DFT results

formula, space group, system, theory, result
triclinic ordered Li2Sn0.5Si0.5S3, "P1, No. 1", +1.5% axial strain in the [100] direction, PBEsol, "median energy of the optical transitions 6.213 eV; energy relative to the unstrained cell 0.564 meV/atom; uniaxial stress, positive in tension 0.653 GPa"
Ba2CdSe2F2, P-4m2, +3.6% shear strain between [100] and [001], HSE06+BSE, median energy of the optical transitions 6.055 eV
orthorhombic NaHSe (sodium hydroselenide), "Ama2, No. 40", -, M06-HF, median energy of the optical transitions 12.80 eV
cubic Cs2F6NaRh, "Fm-3m, No. 225", -, PBEsol, median energy of the optical transitions 11.98 eV